DFT results

compound & system & method & effective coordination number of nitrogen & d$_{mean}$(N), bond length [Å] \\
\hline
ZB GaN containing 4.17% calcium and 4.17% zirconium (cation basis) & fully relaxed Ga$_{44}$Ca$_2$Zr$_2$N$_{48}$ supercell, one special quasi-random structure & r2SCAN+rVV10 & 3.9 & 1.957 \\